First-principles data

| Compound | Space group | System | Theory | Result |
|---|---|---|---|---|
| tetragonal Y2Pt4Ge3Si | P-4m2 | neutral interstitial germanium (Ge_i), 30-atom cell, from the pure elements | MACE-MPA-0 (machine-learned potential) | E_f 2.37 eV |
| tetragonal Zr2PtGa2 intermetallic | P4/mbm | niobium substituting for zirconium (Nb_Zr), 1 in 12 | optB88-vdW | density of electronic states g(E) within roughly 0.4 eV on either side of the Fermi level 0.452 states/eV per atom |
| monoclinic indium vanadium oxide (In2V2O7) | C2/m | - | r2SCAN | shear sound speed (polycrystalline) 3.142 km/s; Debye characteristic temperature from elastic data 443.7 K |
| palmierite-type Ba3Nb2O8 | R-3m | Hf substituting for Nb, 1 in 4 | HSE06 | calculated largest gap near E_F 5.050 eV; total magnetic moment per cell 1 μ_B; largest atomic spin magnetic moment 0.230 μ_B |